DFT results

Crystal	System	Theory	Remark	Result
methylated a-SiO2 slab modeling SiOCH, bearing 2.8 Si-CH3 groups and 1.4 OH groups per nm²	reaction [C2H3O2]* + CoCp(CO)2 → [C2H3O2]Co(C5H5)(CO)* + CO (CoCp(CO)2 = dicarbonyl(cyclopentadienyl)cobalt) at a full inhibitor layer of acetic acid (bound by AcOH + OH* → C2H3O2* + H2O; 0.7 per nm²), 1.45 nm² supercell	r2SCAN+rVV10	one patch of a glass that a learned potential made; the slab may have a lower form	transition-state Co–O distance (reacting atoms) 2.02 Å; transition-state Co–C distance (reacting atoms) 2.47 Å
bare Co(0001) surface	reaction [C2H3O2]* + CoCp2 → C5H5* + [C2H3O2]Co(C5H5)* (CoCp2 = bis(cyclopentadienyl)cobalt) at a full inhibitor layer of acetic acid (bound by AcOH → C2H3O2* + ½ H2; 6.8 per nm²), less one molecule per cell,, 1.47 nm² supercell	r2SCAN+rVV10	an unconfirmed saddle	transition-state Co–O distance (reacting atoms) 2.93 Å; minimum reacting Co-C separation at the transition state among 6 2.03 Å; longest reacting Co–C bond distance in the transition-state structure, of 6 3.15 Å
bare Ru(0001) surface	reaction [C2H3O2]* + CoCp(CO)2 → [C2H3O2]Co(C5H5)(CO)* + CO (CoCp(CO)2 = dicarbonyl(cyclopentadienyl)cobalt) at a full inhibitor layer of acetic acid (bound by AcOH → C2H3O2* + ½ H2; 7.6 per nm²), 1.57 nm² supercell	r2SCAN+rVV10	its electronic state is in doubt	transition-state Co–O distance (reacting atoms) 1.96 Å; transition-state Co–C distance (reacting atoms) 2.31 Å